Ta(CH3)3Cl2* dissociation to Ta(CH3)2Cl2* and CH3* on the Si-terminated TaSi2(10-12) surface at a precoverage of 13.8 H nm⁻², in-plane cell area 1.53 nm² | rev-vdW-DF2 (remark: the surface itself rearranges) | length of the breaking Ta-C bond in the transition state 2.40 Å | transition-state imaginary-mode wavenumber with immobile slab atoms, sign dropped 58 cm⁻¹ | q_Bader(ads) at the TS -0.19 e | ZPE correction to the forward barrier 0.00 eV